Calculated properties

formula, space group, case, functional, remark, specific surface energy [J/m²], expt.
(10-10) α-NaS surface, P-62m, 4.4 Å film, PET-OMAD-S (machine-learned potential), -, 0.43, -
Mo3TlSe3, P63/m, "(0001) surface, 4.5 Å film", PBEsol, -, 1.02, -
AuCuIn2O4, C2/m, "(010) surface, 8.3 Å film", PBE+D3(BJ), doubtful: it includes the strain energy of another functional's geometry, 1.12, -
(001) SnGeO4 surface, P-421m, 18.3 Å film, PBE, doubtful: it includes the strain energy of another functional's geometry, 2.08, -
(11-20) CaMg surface, R-3m, 11.1 Å film, AM05, -, 0.69, -
(11-20) Ga2AlP2As surface, P3m1, 7.9 Å film, PBEsol+D3, doubtful: it includes the strain energy of another functional's geometry, 1.00, -
(0001) Li3Al2 surface, R-3m, 18.8 Å film, PBE+D3(BJ), doubtful: it includes the strain energy of another functional's geometry, 2.16, -
(010) TiPdSi2 surface, Pmc21, 14.3 Å film, PBEsol, -, 1.57, -
(100) PtNiSi2 surface, Pmn21, 10.6 Å film, r2SCAN, doubtful: it includes the strain energy of another functional's geometry, 1.71, -
PtNiGe2, Pmc21, "(010) surface, 6.1 Å film", PBEsol, doubtful: it includes the strain energy of another functional's geometry, 1.97, -
(11-20) InGaNAs surface, R3m, 3.7 Å film, PBE+D3(BJ), doubtful: it includes the strain energy of another functional's geometry, 0.20, -
(11-20) NiPd surface, R-3m, 7.9 Å film, LDA, -, 2.32, -
(110) ScTaGe4 surface, F222, 6.6 Å film, PBEsol, -, 1.55, -
CsGaS2-mC16, C2/c, "(001) surface, 11.0 Å film", PET-OMAD-S (machine-learned potential), -, 0.41, -
Be2GaTi3, P-3m1, "(10-10) surface, 3.7 Å film", PBEsol, -, 2.42, -
Al2O3, R3m, "(11-20) surface, 7.5 Å film", PBEsol, -, 1.66, Al2O3 (phase not stated): mean surface energy = 0.905 J/m² (face)